DFT results

| crystal | system | method | remark | result |
|---|---|---|---|---|
| amorphous InGaZnO4 (cooled at 270 K/ps) | O atom (bonded to 2 In and 1 Ga; 3.90 Å from the defect) at an O vacancy with one H 4.0 Å away (charge +1; as H on metal; the missing O was bonded to 1 In and 2 Zn; the metals nearest to the vacant site are Zn at 1.8 Å, In at 2.2 Å, Zn at 2.3 Å, In at 2.8 Å and Ga at 3.1 Å) | HSE06 on r2SCAN geometries | such values missed their lab check; a learned potential made the glass; includes a lasting rearrangement of the glass | quadrupole coupling C_Q of ¹⁷O 4.04 MHz |
| F-terminated m-HfO$_{2}$($\bar{1}$11) (18.3 F nm⁻²) | surface Hf atom (bonded to 3 O and 5 F, and to N of the adsorbate; 1.6 Å below the adsorbate-free surface's top heavy atom) beside intact adsorbed Zr(NMe2)4, at a coverage of 0.76/nm² | PBEsol ΔSCF on r2SCAN+rVV10 geometries | its lab check passed, but had no case like this; the surface is metastable, as it has a lower form; its calibration, in a metal, may not carry over; a bond of the surface opens; less sure, as electrons probably drifted into a level that the hole pulls down; less sure for a transition metal in a compound | core-level Hf 4f7/2 binding energy (from the vacuum level of the adsorbate-free surface, calibrated to one measured line) 24.40 eV |